First-principles data

PBEsol gives Au₅PbGe in P4/mmm a lowest zone-centre optic mode frequency (negative when imaginary) of 26.08 cm-1.
HSE06+D3(BJ) gives CuGaAs₂Se₆ in P3̄1c a calculated bandgap energy of 0.69 eV.
SevenNet-l3i5+D3(BJ) (machine-learned potential) predicts that Hf₂TeSeH₂Br₂ in Pm has a lowest zone-centre optic mode frequency (negative when imaginary) of 74.20 cm-1.
HSE06 predicts that Nb₁₆CuPt in Cmmm (ε_biax = +0.8% in the (010) plane) has a calculated bandgap energy of 0.00 eV.
PBEsol gives Co₂Pt₂NiAl in C2/m (uniaxial [001] strain of +1.5%) a volume per atom of 12.6 Å³ per atom.
SevenNet-0 (machine-learned potential) predicts that LaAuAl in P6̄m2 has a lowest zone-centre optic mode frequency (negative when imaginary) of 52.37 cm-1.
r²SCAN predicts that Y₄Hf₃Zr₃O₁₈ in Cm (pressurized to 5 GPa) has a volume per atom of 13.7 Å³ per atom.
LAK gives LaIr2GaSi in I4mm a N(E) within ~0.2 eV of EF of 0.400 states/eV per atom.